boundary diffusion of Zn in hcp Ru along the (10-12)[1-210] symmetric tilt boundary was studied in PBEsol (remark: the same calculation in r2SCAN missed its lab check), where its energy penalty for substitutional occupancy by Zn relative to its most stable state there equals 0.00 eV, its energy of substitutional Zn paired with an Ru-site vacancy, relative to the lowest-energy Zn state there equals 1.45 eV and its relative energy of the Zn interstitial or interstitialcy, referenced to the most stable Zn state there equals 3.88 eV.